gaseous MnO2F (name: fluorodioxomanganese) was studied in B2GP-PLYP-D3(BJ)//ωB97X-D3(BJ) (remark: not checked against measurements; the double hybrid and the other functionals disagree; a ground state's spin is unsure; spin-contaminated; this method's vertical and adiabatic electronic energies are in an impossible order, so at least one is poor), where its adiabatic electron affinity (AEA) equals 2.27 eV.
A Cl atom (bonded to Si; accepting an H bond from O; one of 2 alike) of intact adsorbed Si2Cl6 on OH-terminated amorphous HfO2 (6.7 OH nm⁻²) (coverage 0.84 per nm²) was studied in HSE06 ΔSCF on r²SCAN+rVV10 geometries (remark: not checked against measurements; one small patch, and a learned potential made the glass; at best metastable, as a reacted form is lower), where its chemical shift ΔEb of the chlorine 2p3/2 binding energy relative to chlorine bonded to silicon in Si2Cl6 vapour equals -3.79 eV.